DFT results

crystal	case	method	remark	result
free-standing (110)-cut membrane of rutile-structured GeO2 (P42/mnm) comprising 4 cationic layers	2×1 supercell, 2 HF adsorbed on each surface per 36 Å² cell	PBEsol on r²SCAN+rVV10 geometries	not checked against measurements	E_surf (mean of both faces, relative to the crystal and free HF at 0 K) -0.33 J m-2; total energy minus the energies of bulk rutile (P42/mnm) and isolated HF at 0 K -91.3 meV per cation; average adsorption energy E_ads per HF molecule, referenced to the clean slab (negative if favourable) -1.482 eV
bare (110) facet of InP	etch step CH3Cl(g) → CH3 (on 1 P) + Cl (on 1 In) (CH3Cl breaking its C-Cl bond), 1.47 nm² slab cell	ωB97M-V//r²SCAN+rVV10	not checked against measurements	intrinsic activation energy (relative to the adsorbed reactant) 0.81 eV; transition state energy with respect to the separated reactants 0.20 eV; reverse activation energy 2.01 eV
amorphous indium-zinc oxide (1:5 In:Zn)	Zn atom (bonded to 4 O; 3.82 Å from the defect) at an O vacancy (charge 0; the missing O was bonded to 4 Zn; nearest metals Zn at 1.6 Å, Zn at 1.8 Å, Zn at 1.8 Å, Zn at 2.2 Å and Zn at 2.7 Å)	r²SCAN	not checked against measurements; a learned potential made the glass; it may ionize in a larger cell; with the core hole its sign may differ	initial-state chemical shift of the Zn 1s binding energy from its mean in the defect-free film -0.17 eV; initial-state contribution to the Zn 1s binding energy shift, referenced to the same atom with no defect present -0.06 eV
bare β-Si3N4(0001)	N atom (bonded to 2 C and Ta, and to Si of the surface; one of 2 alike) of intact adsorbed Ta(NtBu)(NEt2)3, coverage 0.67 per nm²	r²SCAN+rVV10	the surface is metastable, as it has a lower form	shortest N-C bond distance 1.51 Å; maximum bond distance r_max(N–C) 1.52 Å; internuclear distance of the nitrogen-tantalum bond 2.24 Å; N(adsorbate)-Si(surface) bond distance 1.86 Å; height above the topmost non-hydrogen atom of the adsorbate-free surface 1.5 Å